Computed values

Within DD-RSH-CAM, a rhenium-on-gallium substitution (Re_{Ga}) in α-GaN is found to have a nearest-neighbour Re–N distance, charge state +1 of 1.91 angstrom, an off-centre displacement of the Re atom at charge +1 of 0.16 angstrom, a nearest-neighbour Re–N distance, charge state 0 of 1.98 angstrom and an off-centre displacement of the Re atom at charge 0 of 0.21 angstrom.